Compound  Space group  System  Theory  Remark  Result
RbSrCl3  R-3  -  evGW0@r²SCAN  -  calculated minimum direct band gap 8.330 eV
Mg3LiAg2  P4/mmm  -  PBEsol  -  formation enthalpy -0.2 eV per atom
MnAl  Pm-3m  +1% biaxial strain in the (110) plane  SevenNet-l3i5 (machine-learned potential)  -  energy relative to the unstrained structure 1.649 meV per atom; mean biaxial stress (tension positive) 1.982 GPa
C4H5BrN2O  P-1  -3% biaxial strain in the (001) plane  r²SCAN+D3(BJ)  doubtful  electron band mass 3.48 m₀
Cd5S4Se  R3m  +0.5% biaxial strain in the (0001) plane  r2SCAN  -  directional harmonic mean hole mass ⟨1/mh*⟩⁻¹ 0.396 m₀; energy relative to the unstrained structure 0.261 meV per atom; mean biaxial stress (tension positive) 0.476 GPa
CuInI4  C2/m  -  rev-vdW-DF2  -  formation enthalpy -0.6 eV per atom
Cu2NbVO6  R3  -4.5% uniaxial strain along [0001]  mBJ  -  calculated band-gap energy 0.6 eV
AuNiSn  P-62m  +1.6% biaxial strain in the (11-20) plane  MS-PBEl  -  density of electronic states g(E) within roughly 0.2 eV on either side of the Fermi level 0.557 states/eV per atom
CoIn2  Fm-3m  on the lattice of PdIn2  PBEsol  -  C44 28.63 GPa; maximum spin magnetic moment on a single atom 0.000 μB; VRH Poisson's ratio 0.248; longitudinal wave speed cL in a polycrystal 3.501 km s⁻¹; polycrystalline transverse sound velocity 2.026 km s⁻¹; θD from elastic constants 241.1 K
Pt4S3Se3Te2  Cm  +1.8% shear strain between [100] and [010]  rev-vdW-DF2  -  calculated band-gap energy 0.0 eV
Ca2SrAl2As4  C2/m  +2.25% shear strain between [001] and [010]  PBEsol  doubtful: the gap is so narrow that the bands may be crossed or inverted  calculated band-gap energy 0.0 eV
BiSbTe3  -  free-standing 2D crystal  PBEsol  -  calculated minimum direct band gap 1.041 eV
USnS  P4/nmm  -  MACE-MPA-0 (machine-learned potential)  without LO-TO splitting  highest optical phonon frequency at Γ 223 cm^-1
V2CTe  P63/mmc  -  LDA  -  average volume per atom 13 Å3/atom
Y4GaAlN6  C2/m  on the lattice of Y4GaScN6  HSE06  -  calculated band-gap energy 1.9 eV
C5H8NO3PS  P21/c  at 1.5 GPa  HSE06+D3(BJ)  -  lowest zone-center optical phonon frequency (negative if imaginary) 60.79 cm^-1